Computed values

| Formula | Symmetry | Method | Result |
|---|---|---|---|
| Tl2(SeO3)3 | P2_1/c | r2SCAN+rVV10 | electron mass within layers 1.5 m_e; electron density of states mass 3.0 m_e; effective density of conduction states at 300 K 1.3e+20 per cm³; distance to the next conduction band 0.00 eV; hole mass 18 m_e; hole mass within layers 18 m_e |
| C5H8LiNO4 | P1 | r2SCAN+rVV10 | electron mass within layers 5.0 m_e; electron density of states mass 6.5 m_e; effective density of conduction states at 300 K 4.2e+20 per cm³; distance to the next conduction band 0.07 eV; hole mass 5.0 m_e; hole mass within layers 3.4 m_e |
| MnNb2S6 | C2/m | r2SCAN+rVV10 | electron mass within layers 0.17 m_e; electron density of states mass 0.71 m_e; effective density of conduction states at 300 K 1.5e+19 per cm³; distance to the next conduction band of its spin 0.33 eV; hole mass 4.6 m_e; hole mass within layers 3.6 m_e |
| diantimony triselenide | P2_1/m | r2SCAN+rVV10 | electron mass within layers 0.17 m_e; electron density of states mass 0.21 m_e; effective density of conduction states at 300 K 2.4e+18 per cm³; distance to the next conduction band 0.46 eV; hole mass 0.16 m_e; hole mass within layers 0.11 m_e |